First-principles data

Crystal & Space group & Case & Theory & Result \\
\hline
NaAg$_2$InCl$_6$ & R3 & Sn$_{In}$ center, 1-in-4 replacement & DD-RSH-CAM & theoretical ε(lowest unoccupied) − ε(highest occupied) 2.206 eV; net spin magnetization integrated over the cell 1 μB; largest atomic spin magnetic moment 0.392 μB \\
V3Ga2C & P4132 & In substituting for Ga, 1 in 8 & HSE & theoretical ε(lowest unoccupied) − ε(highest occupied) 0.000 eV \\
GeSi$_{11}$ & C222 & V$_{Si}^{0}$ center (site 1 of 5), calculated in a cell of 24 atoms & GFN1-xTB (tight binding) & theoretical ε(lowest unoccupied) − ε(highest occupied) 0.000 eV \\
Ca$_2$Mg$_2$CuP$_3$ & P6$_3$/mmc & Mg$_{Cu}^{0}$ center, calculated in a cell of 48 atoms & r²SCAN & theoretical ε(lowest unoccupied) − ε(highest occupied) 0.000 eV \\
In$_7$P$_4$Sb$_3$ & P1 & Sb$_{P}^{0}$ center (site 4 of 4), calculated in a cell of 28 atoms & LDA & theoretical ε(lowest unoccupied) − ε(highest occupied) 0.020 eV \\
Ti$_2$NbVO$_8$ & Immm & - & r²SCAN0 & theoretical ε(lowest unoccupied) − ε(highest occupied) 3.377 eV; largest atomic spin magnetic moment 1.647 μB \\
SnGe12Si3 & Pm & P substituting for Ge (site 9 of 12), 1 in 24 & GFN1-xTB (tight binding) & theoretical ε(lowest unoccupied) − ε(highest occupied) 0.000 eV \\
Hg2STe & P-4m2 & Sb substituting for Te, 1 in 8 & HSE & theoretical ε(lowest unoccupied) − ε(highest occupied) 0.000 eV \\
Ga$_2$AlSb$_3$ & P6$_3$mc & V$_{Ga}^{0}$ center (site 2 of 2), calculated in a cell of 36 atoms & vdW-DF3-opt2 & theoretical ε(lowest unoccupied) − ε(highest occupied) 0.000 eV \\
MgGeP$_2$ & P-4m2 & - & PBEsol+D3(BJ) & theoretical ε(lowest unoccupied) − ε(highest occupied) 0.194 eV \\
In$_4$Al$_4$As$_3$Sb$_5$ & Cm & - & AM05 & theoretical ε(lowest unoccupied) − ε(highest occupied) 0.189 eV \\
K$_2$CdSnS$_4$ & C2 & I$_{S}$ center (site 2 of 2), x_I = 25% & r²SCAN & theoretical ε(lowest unoccupied) − ε(highest occupied) 0.213 eV \\
In$_2$AlAs$_2$Sb & I-4m2 & Se$_{As}$ center, 1-in-10 replacement & LDA & theoretical ε(lowest unoccupied) − ε(highest occupied) 0.000 eV \\
ordered Sn$_{0.1875}$Ge$_{0.6875}$Si$_{0.125}$ & P3m1 & Al$_{Sn}$ center (site 1 of 3), 1-in-9 replacement & HSE & theoretical ε(lowest unoccupied) − ε(highest occupied) 0.000 eV \\
In3Ga4PAs6 & Cm & Ge substituting for As (site 5 of 6), 8.33% Ge & GGA-PBEsol & theoretical ε(lowest unoccupied) − ε(highest occupied) 0.000 eV \\
Rb$_2$VAs$_2$ & Ibam & - & LDA & theoretical ε(lowest unoccupied) − ε(highest occupied) 0.000 eV \\